formula  symmetry  system  theory  remark  electron effective mass m* [m_e]  experimental value
C$_6$H$_6$N$_2$O$_2$Te  P$\bar{1}$, No. 2  -  mBEEF  -  2.37  -
C9H9ClN2O2  P-1  +2.4% biaxial strain in the (001) plane  r2SCAN+D3(BJ)  -  2.64  -
Li5PSe  P4/mmm  -  r²SCAN  -  0.45  -
C$_5$N$_4$  R3c, No. 161  -  r2SCAN+D3(BJ)  doubtful  2.24  -
cubic BaZrO3  Pm-3m  -3% biaxial strain in the (110) plane  GLLB-SC  -  0.55  -
InAl$_4$AsSb$_4$  I$\bar{4}$, No. 82  at p = 1 GPa  BLYP+D3  -  0.07  -
HfPt$_2$SSe$_5$  Cm, No. 8  -  OFR2  -  0.42  -
CuCdHgGaSe4  I-4  -  r²SCAN  doubtful: the gap is so narrow that the bands may be inverted  0.03  -
magnesium zinc selenide (MgZnSe$_2$)  R3m, No. 160  +2.4% (10$\bar{1}$0) biaxial strain, out-of-plane dimension fixed  r²SCAN  -  0.16  -
B7As3Sb4  R3  -2.4% biaxial strain in the (0001) plane  GGA-PBEsol  -  0.32  -
Bi$_2$Ge$_3$O$_9$  P6$_3$/m, No. 176  -  rev-vdW-DF2  -  0.94  -
C3H3BrN2O3  P21/m  +1% biaxial strain in the (001) plane  r2SCAN+D3(BJ)  doubtful  4.89  -
C$_{10}$H$_8$I$_2$N$_2$Pt  C2/c, No. 15  at p = 6 GPa  TM  doubtful  2.46  -
InPS3Se  P1  -  GGA-PBEsol  doubtful  0.30  -
SnZn$_3$S$_2$Se$_2$  Cmm2, No. 35  -  HSE06  -  0.27  -
Li2MgCl4  Cmmm  -  GGA-PBEsol  -  0.40  -
LiIn$_2$S$_3$I  Cm, No. 8  -  HSE06  -  0.29  -
SnTeS$_4$  P2/m, No. 10  -  LDA  -  0.42  -
Ga2B2P3Sb  R3m  +3% biaxial strain in the (0001) plane  GGA-PBEsol  doubtful: the gap is so narrow that the bands may be inverted  0.19  -
BaCaSeTe  R3m, No. 160  -  GGA-PBEsol  -  0.37  -
rubidium magnesium zinc fluoride (Rb$_2$MgZnF$_6$)  Fm$\bar{3}$m, No. 225  -  r²SCAN  -  0.51  -
In$_3$Al$_4$P$_4$As$_3$  R3m, No. 160  at p = 3 GPa  GGA-PBEsol  -  0.35  -
monoclinic copper germanium sulfide  Cc, No. 9  (100) plane strained biaxially by -1%  r²SCAN  -  0.14  -
cadmium manganese telluride (CdMnTe$_2$)  Cm, No. 8  +2% (001) biaxial strain, out-of-plane dimension fixed  r²SCAN  -  0.16  -
MgGe5O6  P4mm  at 3 GPa  rev-vdW-DF2  -  0.41  -
C$_4$H$_4$TlI$_3$N$_2$  P$\bar{1}$, No. 2  uniaxial strain ∥ [010]: -1.5%  rVV10  doubtful  1.42  -
tetragonal calcium titanate  I4/mcm, No. 140  uniaxial strain ∥ [110]: +0.75%  GGA-PBEsol  doubtful  0.75  -
rutile tin dioxide  -  (100) plane strained biaxially by -1.5%  r²SCAN  -  0.23  unstrained SnO2 (P42/mnm): electron mass 0.3 m_e (density-of-states)
CH$_7$P$_7$O$_4$  Pc, No. 7  (100) plane strained biaxially by -1%  HSE06+D3  -  2.59  -
Al$_5$InP$_2$As$_4$  P3m1, No. 156  +2% strain along the [1$\bar{1}$00] axis, no transverse cell relaxation  GGA-PBEsol  -  0.34  -
C$_{14}$H$_8$S$_6$  P2$_1$/c, No. 14  at p = 4 GPa  HSE06+D3(BJ)  doubtful: the cell isn't fully relaxed  1.45  -
Ca6SO2Cl6  P-31m  -  r2SCAN+D3(BJ)-ATM  -  0.84  -